First-principles data

Q: What does PET-OMat-S (machine-learned potential) give for NbCu$_{2}$ (space group Fd$\bar{3}$m)?
A: The shear modulus (Hill average) is 64.00 GPa, the Young's modulus (Hill average) is 169.1 GPa, the elastic constant C11 is 254.2 GPa, the elastic constant C12 is 109.2 GPa, the elastic constant C44 is 58.90 GPa and the Poisson's ratio (Hill average) is 0.321.

Q: What does PET-OMat-S (machine-learned potential) give for CoNiCu$_{3}$Al$_{5}$ (space group Cm)?
A: The shear modulus (Hill average) is 66.01 GPa, the Young's modulus (Hill average) is 168.7 GPa, the Poisson's ratio (Hill average) is 0.278, the longitudinal speed of sound in a polycrystal is 6.260 km/s, the transverse speed of sound in a polycrystal is 3.472 km/s and the elastic Debye temperature is 484.3 K.

Q: What does PET-OMat-S (machine-learned potential) give for Rb$_{2}$K$_{2}$ZnBi$_{2}$ (space group R$\bar{3}$m)?
A: The shear modulus (Hill average) is 5.00 GPa, the Young's modulus (Hill average) is 12.82 GPa, the elastic constant C11 is 18.16 GPa, the elastic constant C12 is 5.83 GPa, the elastic constant C13 is 4.11 GPa and the elastic constant C33 is 23.96 GPa.

Q: What does PET-OMat-S (machine-learned potential) give for NdZnIn$_{3}$ (space group I4mm)?
A: The shear modulus (Hill average) is 12.88 GPa, the Young's modulus (Hill average) is 35.75 GPa, the elastic constant C11 is 62.00 GPa, the elastic constant C12 is 50.75 GPa, the elastic constant C13 is 43.16 GPa and the elastic constant C33 is 82.23 GPa.

Task: estimate the PET-OMat-S (machine-learned potential) result for Cu$_{7}$S$_{5}$SeTe (space group R3m).
Answer: shear modulus (Hill average) 11.66 GPa, Young's modulus (Hill average) 33.30 GPa, elastic constant C11 86.89 GPa, elastic constant C12 69.59 GPa, elastic constant C13 65.71 GPa and elastic constant C33 117.3 GPa

Q: What does MACE-MPA-0 (machine-learned potential) give for Mo$_{5}$Cr (space group C2/m)?
A: The shear modulus (Hill average) is 108.0 GPa, the Young's modulus (Hill average) is 288.6 GPa, the Poisson's ratio (Hill average) is 0.337, the longitudinal speed of sound in a polycrystal is 6.705 km/s, the transverse speed of sound in a polycrystal is 3.328 km/s and the elastic Debye temperature is 449.9 K.

Task: estimate the PET-OMAD-S (machine-learned potential) result for Ga$_{2}$SbBi (space group P$\bar{4}$m2).
Answer: shear modulus (Hill average) 20.76 GPa, Young's modulus (Hill average) 53.65 GPa, elastic constant C11 74.79 GPa, elastic constant C12 19.47 GPa, elastic constant C13 34.21 GPa and elastic constant C33 61.42 GPa

Task: estimate the PET-MAD-S 1.6 (machine-learned potential) result for Mg$_{2}$HgSe$_{2}$Te (space group Cm).
Answer: shear modulus (Hill average) 14.80 GPa, Young's modulus (Hill average) 39.83 GPa, Poisson's ratio (Hill average) 0.345, longitudinal speed of sound in a polycrystal 3.541 km/s, transverse speed of sound in a polycrystal 1.721 km/s and elastic Debye temperature 186.1 K

Task: estimate the CHGNet 0.3.0 (machine-learned potential) result for PbNbNO$_{2}$ (space group P4/mmm).
Answer: shear modulus (Hill average) 59.13 GPa, Young's modulus (Hill average) 159.2 GPa, elastic constant C11 276.3 GPa, elastic constant C12 95.60 GPa, elastic constant C13 127.9 GPa and elastic constant C33 308.3 GPa

Q: What does EAM (force field) give for CoPd$_{2}$Cu$_{4}$ (space group R3m)?
A: The shear modulus (Hill average) is 38.93 GPa, the Young's modulus (Hill average) is 107.2 GPa, the elastic constant C11 is 211.0 GPa, the elastic constant C12 is 115.5 GPa, the elastic constant C13 is 101.1 GPa and the elastic constant C33 is 245.1 GPa.

Q: What does MACE-MPA-0 (machine-learned potential) give for KAuS$_{2}$O$_{8}$ (space group P$\bar{1}$)?
A: The shear modulus (Hill average) is 7.27 GPa, the Young's modulus (Hill average) is 18.63 GPa, the Poisson's ratio (Hill average) is 0.280, the longitudinal speed of sound in a polycrystal is 2.545 km/s, the transverse speed of sound in a polycrystal is 1.406 km/s and the elastic Debye temperature is 184.7 K.

Task: estimate the MACE-MPA-0 (machine-learned potential) result for BaPtGe$_{2}$ (space group R$\bar{3}$m).
Answer: shear modulus (Hill average) 24.39 GPa, Young's modulus (Hill average) 65.28 GPa, elastic constant C11 134.2 GPa, elastic constant C12 68.83 GPa, elastic constant C13 35.67 GPa and elastic constant C33 85.59 GPa